Calculated properties

* amorphous Si4O5N2, one CO molecule, at one cell's bottleneck, in a ring of 7 Si, 1 N and 6 O atoms, centred 2 Å from the nearest atom of the undisturbed glass, closest contact C to N 2.20 Å: r²SCAN on r²SCAN+rVV10 geometries (remark: not checked against measurements; a learned potential made the glass; for the intact gas, which may also react with the glass) overall permeation barrier along the optimal minimum-energy path (MEP) through the glass, referenced to the isolated gas species 2.72 eV, energy barrier for diffusion along the easiest path through the glass (highest point minus lowest-energy site) 2.61 eV
* dissociative (e,2e) ionization of gas-phase V(NH2) to V⁺ and neutral NH2: B2GP-PLYP-D3(BJ)//ωB97X-D3(BJ) (remark: not checked against measurements) thermodynamic threshold energy at 0 K 9.91 eV
* Si dangling bond with two Si and one O back bonds near the interface of Si(001) with a HfO2/SiO2 stack, 0.5 Å into the Si from interface 4, the lower (001) face of Si against SiO2, total charge 0, reaction: Si• + H2O → Si-OH + H: HISS + transition-state theory with a kT/h prefactor (remark: one path at one site in one model; the molecule starts bonded to another atom; the released atom ends up bonded, not free; not checked against measurements) decadic logarithm of the forward rate constant in 1/s, corrected for zero-point energy, at 125 °C -4.9, decadic logarithm of the forward rate constant in 1/s, corrected for zero-point energy, at 400 °C 2.6
* gaseous Mg(iPr-amd)2, name: bis(N,N'-diisopropylacetamidinato)magnesium: binary-encounter-Bethe (BEB) theory on Hartree-Fock orbitals with an ωB97M-V threshold (remark: not checked against measurements) total ionization cross section at an incident electron energy of 50 eV 47.5 Å², total ionization cross section at an incident electron energy of 70 eV 50.8 Å², total ionization cross section at an incident electron energy of 100 eV 49.7 Å², total ionization cross section at an incident electron energy of 200 eV 39.6 Å², total ionization cross section at an incident electron energy of 500 eV 23.2 Å², total ionization cross section at an incident electron energy of 1000 eV 14.1 Å²
* 4H-SiC(0001) with one Si–OH bond at every outermost Si atom, band of the O-H stretch of weakly hydrogen-bonded OH bonded to Si (one mode per cell) at the reacting site after the step O-H* + SiMe3(NMe2) → O-SiMe3* + HNMe2, 1.0 nm² cell: r²SCAN+rVV10 (remark: an idealized termination; the product may have lower forms; rough for a hydrogen-bonded group) anharmonic vibrational frequency in the Morse approximation 3494 cm⁻¹
* H interstitial in amorphous In-Ga-Zn-O (In:Ga:Zn = 3:1:1), 168-atom sample no. 1: HSE06 (relaxed in HSE06) (remark: a learned potential made the glass; not checked against measurements; the RPA puts such levels lower in energy) energy below the CB edge at which the formation energies of the most stable +1 site and the most stable -1 site cross (hydride only for charge -1) -1.10 eV, (+1/-1) charge transition level below the conduction band minimum, between the most stable site of each charge state -0.63 eV
* diamond cubic Si (Fd-3m), interstitial Ru, charge 0, spin 1, about Td symmetry, nucleus: Si with 4 Si at 2.35 to 2.36 Å, 4.52 Å from the atom with the most spin, mean of 12 alike: HSE06 hybrid DFT (remark: the isotropic part lacks core polarization) A_iso(²⁹Si) -9.95 MHz, ²⁹Si anisotropic hyperfine parameter b (with A∥ = a + 2b) -0.88 MHz
* θ-Al2O3 (C2/m), vacancy of Al next to interstitial H, in its lowest form at each charge: r2SCAN meta-GGA (remark: not checked against measurements) relaxation volume ΔV_rel of the 0 charge state -1.4 Å³
* MoCl5 on substrate-free graphene, coverage 0.77 per nm², intact: RPBE-D3//r²SCAN+rVV10 (remark: not checked against measurements) adsorption energy, negative when adsorption is favourable -0.71 eV
* SiGe (space group F-43m) doped with In to 1.5×10²¹ cm⁻³ (6.25% substitution of Ge), ordered alloy, periodic array of neutral dopants, at the undoped r2SCAN lattice, no spin-orbit coupling: HSE06 on r²SCAN geometries (remark: this method missed its lab check) hole optical mass from rigid-band filling of the pure host to the same carrier concentration 0.349 mₑ, bare plasma energy for the same number of holes in the rigid bands of the undoped host 2.41 eV
* splitting of surface-bound AlI into adsorbed aluminum and iodine atoms on Cu(111): optB88-vdW//rev-vdW-DF2 (remark: the same calculation in rev-vdW-DF2 missed its lab check; an earlier saddle may be higher) forward barrier E_a,fwd, referenced to the adsorbed reactant 0.30 eV, transition-state energy relative to the gas-phase reactant -1.88 eV
* gaseous GeOBr, name: bromooxogermanium: B2GP-PLYP-D3(BJ)//ωB97X-D3(BJ) (remark: not checked against measurements) vertical ionization potential 10.32 eV, AIE (cation rearranges) 8.77 eV, vertical EA 3.27 eV, adiabatic electron affinity E_ea 3.72 eV, vertical detachment energy of the anion 4.14 eV
* MgZn2-type KPb2, r2SCAN structure: r2SCAN meta-GGA ⟨v_F⟩ 8.37 ×10⁵ m/s
* the reaction CHOH* → COH* + H* on Ni/Si-terminated NiSi(111): r²SCAN+rVV10//rev-vdW-DF2 (remark: not checked against measurements) reaction energy with each species adsorbed separately 0.26 eV
* the gas-phase dissociation GeMe(OMe)⁻ → GeMe⁻ + OCH3: ωB97M-V//ωB97X-D3(BJ) (remark: not checked against measurements) fragmentation energy at 0 K 3.43 eV
* amorphous InGaZnO4 (cooled at 270 K/ps), O atom (neighbours Zn at 1.90 Å (which has 4 O), Zn at 1.98 Å (4 O), Zn at 2.01 Å (4 O), Zn at 2.04 Å (4 O); 2.97 Å from the defect) at an O vacancy holding one H (charge +1; as H on metal; the missing O was bonded to 2 In and 2 Zn; nearest metals In at 1.9 Å, In at 2.4 Å, Zn at 2.8 Å, Zn at 2.8 Å and Zn at 3.0 Å): r2SCAN meta-GGA (remark: such values missed their lab check; a learned potential made the glass) ¹⁷O C_Q 0.87 MHz, asymmetry η_Q of the quadrupole coupling tensor 0.67
* breaking of the Si–Cl bond in SiCl(OH)2-Cl by aqueous OH⁻, 3 further explicit waters, etchant at 1 mol/L, an alternative to the lowest path found, associative path: ωB97M-V/C-PCM//B3LYP-D4 (remark: this method missed its lab check) activation free energy at 25 °C (largest rise from the reactants or any earlier minimum) 48.2 kJ mol⁻¹
* a polycrystalline fcc Ag interconnect line with no liner, trench twice as deep as wide, 295 K, diffuse walls, grains as long as the conductor is wide: PBEsol + a Boltzmann-Landauer line model (remark: not checked against measurements; some of the line model's inputs missed their lab checks; the grain boundaries' resistance may not be converged; the grain boundaries' resistance may depend on the cell) linear resistance (R per unit length) of the line in a 8 nm wide trench 903 Ω/μm, linear resistance (R per unit length) of the line in a 10 nm wide trench 479 Ω/μm, linear resistance (R per unit length) of the line in a 15 nm wide trench 154 Ω/μm, linear resistance (R per unit length) of the line in a 20 nm wide trench 69.9 Ω/μm, linear resistance (R per unit length) of the line in a 50 nm wide trench 6.32 Ω/μm
* amorphous In-Zn-O with In:Zn = 1:1, In atom (with a share of the trapped electrons; neighbours O at 2.13, 2.18, 2.21, 2.22 and 2.62 Å; nearest metal In at 2.93 Å; 2.56 Å from the defect) at interstitial H (charge -1; as a hydroxyl; nearest metals Zn at 2.5 Å, In at 2.6 Å, In at 2.7 Å, Zn at 2.8 Å and In at 2.8 Å): HSE06 on r²SCAN geometries (remark: such values missed their lab check, which had only other elements; a learned potential made the glass; it may ionize in a larger cell; metals trap two of the electrons, and in HSE06 such forms are almost never as stable as charge +1; includes a lasting rearrangement of the glass; the sign means little, as η is near 1) ¹¹⁵In quadrupole coupling C_Q (eQV_zz/h) -249 MHz, asymmetry η_Q of the quadrupole coupling tensor 0.86
* H-elimination step cyclo[CH2CH2CH2CH2CH2]* → cyclo[CH2CH2CH2CH2CH]* + H* on an Mo(111) slab: rev-vdW-DF2 C-H bond length in the transition state (breaking bond) 1.50 Å, ν‡ (magnitude of the imaginary frequency, fixed slab) 779 cm⁻¹, net charge on the adsorbate at the saddle point (Bader partitioning) -0.35 e, ZPE correction to the forward barrier -0.15 eV
* H–Ti pair (neutral atoms, isolated), lowest electronic state found, relative to the separate atoms: scalar-relativistic r²SCAN (remark: not checked against measurements; r2SCAN's free Ti atom has a configuration that isn't the lowest in CCSD(T)) potential energy of interaction with the atoms 0.35 Å apart 179.8 eV, potential energy of interaction with the atoms 0.4 Å apart 128.1 eV, potential energy of interaction with the atoms 0.45 Å apart 92.81 eV, potential energy of interaction with the atoms 0.5 Å apart 68.33 eV, potential energy of interaction with the atoms 0.6 Å apart 38.88 eV, potential energy of interaction with the atoms 0.7 Å apart 23.26 eV
* gaseous SiCpCl3, name: trichloro(cyclopentadienyl)silane: binary-encounter-Bethe (BEB) theory on Hartree-Fock orbitals with an ωB97M-V threshold (remark: not checked against measurements) maximum total electron-impact ionization cross section 21.7 Å², position of the maximum in the electron ionisation cross-section 73 eV
* Al (No. 225), substitutional Te solute on the Al site at a coherent (111) twin boundary, relative to its site in the bulk: r²SCAN (VASP) (remark: not checked against measurements) E_site at d = 0.0 Å from the fault center (hexagonal layer) -0.129 eV, site energy at 2.3 Å from the fault center (cubic stacking) -0.039 eV, site energy at 4.6 Å from the fault center (cubic stacking) -0.020 eV, site energy at 6.9 Å from the fault center (cubic stacking) -0.014 eV
* regular Si–O bond near the a-SiO2/a-InGaZnO4 interface (model 2), 2.1 Å into the amorphous SiO2 from interface 1, total charge 0, reaction: Si-O + a free H atom → Si• + H-O: HSE06 hybrid DFT (remark: one path at one site in one model; an end point may not be fully relaxed; the path dips below its end; not checked against measurements) energy of the final state relative to the neutral site alone and a free H atom 0.46 eV